First-principles data

MnO (manganese oxide) (space group I-4m2) by r²SCAN -> shear modulus of elasticity 25 GPa, Young's modulus of elasticity 71 GPa [measured: MnO (Fm-3m): Young's modulus = 176 GPa (polycrystal, 298 K); MnO (manganosite, Fm-3m): shear modulus = 68.1 GPa (single crystal, 298 K, Hill average from single-crystal moduli)]
Mo3Ir3Pt (space group P63/m) by r2SCAN+rVV10 -> shear modulus of elasticity 162 GPa, Young's modulus of elasticity 417 GPa
FeCrO₃ (iron chromium oxide) (space group R3c) by r2SCAN+U -> shear modulus of elasticity 108 GPa, Young's modulus of elasticity 279 GPa
Pt5Cu3Zn (space group P-3m1) by r²SCAN -> shear modulus of elasticity 76.5 GPa, Young's modulus of elasticity 206 GPa